{"compound": "the gas-phase dissociative electron attachment e⁻ + MgClI → MgI⁻ + Cl", "method": "r2SCAN-D4//ωB97X-D3(BJ)", "remark": "not checked against measurements", "thermochemical threshold energy at 0 K [eV]": 3.10}
{"compound": "the gas-phase dissociative electron attachment e⁻ + SnHI → SnH + I⁻", "method": "ωB97M-V//ωB97X-D3(BJ)", "remark": "not checked against measurements", "thermochemical threshold energy at 0 K [eV]": -0.34}
{"compound": "polar dissociation of an isolated PO2F molecule to PO2⁺ and F⁻ by electron impact", "method": "PBE0-D3(BJ)//ωB97X-D3(BJ)", "remark": "not checked against measurements", "thermochemical threshold energy at 0 K [eV]": 12.71}
{"compound": "dissociative electron attachment to gas-phase NBr2 giving NBr⁻ (a weakly bound complex of fragments) + Br", "method": "r2SCAN-D4//ωB97X-D3(BJ)", "remark": "not checked against measurements", "thermochemical threshold energy at 0 K [eV]": 0.49}